First-principles data

DFT-r2SCAN run on Ni7Cu6AlGe2 (space group Pmmm) finished: bulk modulus = 186 GPa
r²SCAN+U+rVV10 run on Ni4MnRe2As4TeO26 (space group P3) finished: computed least direct gap = 2.50 eV